Simulation summary

Task: estimate the PBE0 result for the hafnium–carbon complex (Hf_In–C_O) in cubic In2O3 (remark: the host may rearrange around C_O–Hf_In(+5); C_O–Hf_In(+5) may not be converged).
Answer: metastable transition level ε(4+/5+) measured from the VBM 2.36 eV

Q: What does DFT (r2SCAN) give for the lithium–carbon complex (Li_Ga–C_N) in wurtzite GaN [#186] (remark: C_N–Li_Ga(+5) can rearrange into a lower defect; C_N–Li_Ga(+5) may not be converged; C_N–Li_Ga can rearrange into a lower defect)?
A: The metastable transition level ε(4+/5+) measured from the VBM is -0.46 eV.

Task: estimate the DFT (r2SCAN) result for Ge on Zr's site next to N on O's site in monoclinic ZrO2 [P21/c].
Answer: metastable transition level ε(2+/3+) measured from the VBM 1.49 eV, metastable transition level ε(+/2+) measured from the VBM 1.06 eV, metastable transition level ε(0/+) measured from the VBM 1.62 eV, metastable transition level ε(-/0) measured from the VBM 1.23 eV, metastable transition level ε(2-/-) measured from the VBM 3.66 eV and metastable transition level ε(3-/2-) measured from the VBM 3.36 eV

Task: estimate the hybrid DFT (HSE06) result for the vacancy–magnesium complex (V_O–Mg_Ti) in rutile TiO2 (remark: sensitive to the host's soft mode; the host may rearrange around Mg_Ti–v_O(+2)).
Answer: metastable transition level ε(+/2+) measured from the VBM 0.88 eV and metastable transition level ε(+/2+) measured down from the CBM 2.50 eV

Task: estimate the DFT (r2SCAN) result for Ge on Al's site next to N on O's site in α-Al2O3 [R-3c] (remark: Ge_Al–N_O(+4) may not be converged).
Answer: metastable transition level ε(3+/4+) measured from the VBM -0.53 eV

Q: What does hybrid DFT (HSE06) give for the vacancy–fluorine complex (V_Hf–F_O) in hafnon (HfSiO4)?
A: The metastable transition level ε(-/0) measured from the VBM is 1.29 eV, the metastable transition level ε(-/0) measured down from the CBM is 5.95 eV, the metastable transition level ε(2-/-) measured from the VBM is 2.12 eV, the metastable transition level ε(2-/-) measured down from the CBM is 5.13 eV, the metastable transition level ε(3-/2-) measured from the VBM is 1.73 eV and the metastable transition level ε(3-/2-) measured down from the CBM is 5.51 eV.

Q: What does DFT (r2SCAN) give for the phosphorus–oxygen complex (P_Si–O_N) in beta-Si3N4 [#176]?
A: The metastable transition level ε(+/2+) measured from the VBM is 1.30 eV, the metastable transition level ε(0/+) measured from the VBM is 1.02 eV, the metastable transition level ε(-/0) measured from the VBM is 4.07 eV and the metastable transition level ε(2-/-) measured from the VBM is 3.66 eV.

Q: What does hybrid DFT (HSE06) give for the fluorine–fluorine complex (F_i–F_i) in 4H-SiC?
A: The metastable transition level ε(0/+) measured from the VBM is 0.16 eV, the metastable transition level ε(0/+) measured down from the CBM is 2.98 eV, the metastable transition level ε(-/0) measured from the VBM is 2.01 eV, the metastable transition level ε(-/0) measured down from the CBM is 1.13 eV, the metastable transition level ε(2-/-) measured from the VBM is 2.00 eV and the metastable transition level ε(2-/-) measured down from the CBM is 1.14 eV.

Q: What does hybrid DFT (HSE06) give for the lithium–silicon complex (Li_i–Si_Hf) in monoclinic HfO2?
A: The metastable transition level ε(0/+) measured from the VBM is 4.70 eV, the metastable transition level ε(0/+) measured down from the CBM is 0.98 eV, the metastable transition level ε(-/0) measured from the VBM is 4.42 eV and the metastable transition level ε(-/0) measured down from the CBM is 1.27 eV.

Task: estimate the DFT (r2SCAN) result for the hydrogen–vacancy complex (H_i–V_Ge) in alpha-quartz GeO2 [#152] (remark: v_Ge–H_i(-3) may not be converged; v_Ge–H_i can rearrange into a lower defect).
Answer: metastable transition level ε(3-/2-) measured from the VBM 3.15 eV

Task: estimate the hybrid DFT (HSE06) result for the zirconium–carbon complex (Zr_Ga–C_O) in monoclinic Ga2O3.
Answer: metastable transition level ε(2+/3+) measured from the VBM 1.91 eV, metastable transition level ε(2+/3+) measured down from the CBM 2.28 eV, metastable transition level ε(+/2+) measured from the VBM 1.94 eV, metastable transition level ε(+/2+) measured down from the CBM 2.25 eV, metastable transition level ε(0/+) measured from the VBM 3.46 eV and metastable transition level ε(0/+) measured down from the CBM 0.72 eV

Q: What does DFT (r2SCAN) give for the chlorine–bismuth complex (Cl_i–Bi_Si) in Si-I?
A: The metastable transition level ε(0/+) measured from the VBM is 0.26 eV.